DFT results

## amorphous SiO2 with 4.1 OH per nm², carrying the product of O-H* + Ru(dmpd)2 → O-Ru(dmpd)* + Hdmpd, reaction Ru(dmpd)* + H2 → RuH(dmpd)* + H* (with that H on an atom that held the fragment), supercell area of 1.45 nm²
optB88-vdW//r2SCAN+rVV10 results
remark: not checked against measurements; one patch of a glass that a learned potential made; the precursor's own reaction is doubtful; the slab has a lower form
ΔE‡ (from the adsorbed state): 0.95 eV
energy of the transition state with respect to the separated reactants: 0.46 eV
ΔE_rxn (separated reactants → adsorbed products): 0.19 eV